[transition-state theory on HSE06-D3(BJ)//r2SCAN+rVV10] amorphous SiO2 with 4.1 OH groups per square nanometer, reaction O-H* + O-Mn(C5H5)* → (O)2Mn* + CpH (later ligand exchange; following O-H* + MnCp2 → O-Mn(C5H5)* + CpH; the grafted Mn is bonded to one O and one OH of the surface), 1.45 nm² cell (remark: r2SCAN+rVV10 missed its lab check on barriers; one patch of a glass that a learned potential made; the products lie above the transition state): log10 of the rate constant in s⁻¹ at 100 °C = 5.0, log10 of the rate constant in s⁻¹ at 200 °C = 6.6, log10 of the rate constant in s⁻¹ at 300 °C = 7.7, log10 of the rate constant in s⁻¹ at 400 °C = 8.4